DFT results

r2SCAN+rVV10 run on AlN(10-10), with one OH on each top Al and one H on each top N, band of the bend of NH bonded to three Al (the higher in wavenumber of 2 such; one mode per cell) at the reacting site after the step O-H* + HfCl4 → O-HfCl3* + HCl, 0.9 nm² cell (remark: the product may have lower forms) finished: harmonic frequency ω = 1010 1/cm, harmonic frequency ω of the deuterated analog (D for H) = 770 1/cm
r2SCAN run on anatase TiO2 in I41/amd, No. 141, Mg-N pair (Mg_Ti–N_O), charge 0, C1 symmetry, local vibrational mode: the only one, mainly a stretch of O-N (remark: its lab check passed, but had no case like this) finished: harmonic frequency ω = 1042 1/cm, harmonic frequency ω with nitrogen-15 substituted for the defect's nitrogen-14 atom = 1025 1/cm, ¹⁸O-labelled mode wavenumber in the harmonic approximation (label replacing one ¹⁶O at 1.37 Å from the N of the defect) = 1013 1/cm
HSE06 run on fluorite CaF2, Pb replacing Ca, chemical potentials referenced to the elemental phases (remark: not checked against measurements) finished: defect formation energy at mid-gap = 5.46 eV, most stable charge state with the Fermi level at midgap = 0.00 e, charge-state +2 formation energy (E_F at the VB maximum) = 0.11 eV, charge-state 0 formation energy (E_F at the VB maximum) = 5.46 eV, charge-state -2 formation energy (E_F at the VB maximum) = 22.36 eV, charge-state -3 formation energy (E_F at the VB maximum) = 31.12 eV
r2SCAN+rVV10 run on shorted MFM stack of RuAl(110)/o-Hf0.5Zr0.5O2(001) (Pca21)/RuAl(110), 8 cation planes thick, ordered alloy, CsCl-type RuAl strained to fit the film, abrupt single-domain model, polarization counted from cubic fluorite, with 1/2 F added for each outermost cation at its top interface, polarized toward the top interface, planes counted from the interface that the polarization points away from (remark: not checked against measurements) finished: Bader charge averaged over the cations in cation plane 7 = 2.67 e, Bader charge averaged over the cations in cation plane 8 = 2.48 e
transition-state theory on rev-vdW-DF2//r2SCAN+rVV10 run on Si(100)-(2×1), with one NH2 and one H on each dimer, and every NH2 on the same side of the row, etch step (*Si)2(*SiH)Si(NH2) + HF(g) + HF(g) → (*Si)(*SiH)SiF(NH2) + *SiH + HF(g) (HF breaking the Si-Si back bond, with a second HF as the proton's relay), 1.18 nm² cell (remark: r2SCAN+rVV10 missed its lab check on barriers; a higher saddle may lie on the way; a lower path may exist; the relay never takes the proton) finished: base-10 logarithm of the first-order rate constant in s⁻¹ for reaction of the adsorbed reactant at 25 °C = -19.0, base-10 logarithm of the first-order rate constant in s⁻¹ for reaction of the adsorbed reactant at 250 °C = -4.8, base-10 logarithm of the first-order rate constant in s⁻¹ for reaction of the adsorbed reactant at 600 °C = 2.9
optB88-vdW//rev-vdW-DF2 run on the reaction Co(acac)2* → Co(acac)* + acac* on Al/Co-terminated CoAl(110), acac: acetylacetonate (remark: this method puts whole depositions too far uphill; the program warned about an electronic state) finished: ΔE of reaction with adsorbates at infinite separation = -0.24 eV
PBEsol on rescaled r2SCAN geometries run on WC in P-6m2, No. 187, diffusion of interstitial He (remark: not checked against measurements) finished: migration energy for three-dimensional diffusion excluding zero-point energy = 1.81 eV, migration energy E_m for three-dimensional diffusion including r2SCAN ZPE = 1.79 eV
PBEsol run on H diffusion along the coincidence interface of Rh(111) with N-terminated wurtzite AlN(000-1), matched at 4:3 surface cells, rotated by 30°, AlN strained by -0.1% and -0.1% (remark: the same calculation in r2SCAN missed its lab check; an idealized interface) finished: energy penalty for substitutional occupancy by H relative to its most stable state there = 0.21 eV, E(H_i) − E(most stable H state there) = 0.00 eV